First-principles data

Compound & Case & Functional & Remark & Result \\
\hline
oxygen vacancy with incorporated chlorine near the interface between amorphous SiO₂ and the amorphous InGaZnO₄ beneath it & 1.2 Å from interface 2 on the amorphous InGaZnO₄ side & DFT-HSE06 & one site in one model; one charge is only metastable; the glass itself may hold the carrier; this method missed its lab check & (+1/0) charge transition level above the a-InGaZnO₄ VBM 3.27 eV; (+1/-1) charge transition level above the a-InGaZnO₄ VBM 3.20 eV; (0/-1) charge transition level above the a-InGaZnO₄ VBM 3.13 eV \\
oxygen vacancy with incorporated sulfur near the interface between amorphous HfO₂ and the amorphous InGaZnO₄ beneath it & 0.8 Å from interface 1 on the amorphous InGaZnO₄ side & HISS & one site in one model; one charge is only metastable; the glass itself may hold the carrier; includes a wider rearrangement of the stack; the same calculation in HSE06 missed its lab check & (+2/+1) charge transition level above the a-InGaZnO₄ VBM 4.04 eV \\